DFT results

At the non-spin-polarized r2SCAN+rVV10//rev-vdW-DF2 in VASP level, direct dissociation of CF* to adsorbed C and adsorbed F over Pt(111) (remark: the same calculation in rev-vdW-DF2 missed its lab check; these minima needn't be the lowest) shows a forward barrier from the local minimum just before the transition state of 1.776 eV and a reverse barrier from the local minimum just after the transition state of 0.426 eV.